Calculated properties

r2SCAN, of the electrons alone, at long wavelengths run on Zn4Cu2Sr9O14 (C2/m, #12) finished: double refraction = 0.056, refractive index = 1.981
strained cells' levels (r2SCAN, without spin-orbit coupling) run on Bi2Pb2O2S3 (C2/m, #12) finished: conduction-band deformation potential = 3.5 eV
phonons alone in r2SCAN, at 300 K run on Zr8C4N (R-3m, #166), spin-orbit: if heavy finished: phonon-limited electrical resistivity at room temperature (r2SCAN, including any spin-orbit correction) = 37.90 μΩ cm, r2SCAN electron mean free path at room temperature, including any spin-orbit correction = 9.5 nm
r2SCAN run on Cs3NdP2O8 (P-3m1, #164) finished: enthalpy of formation = -2.8 eV/atom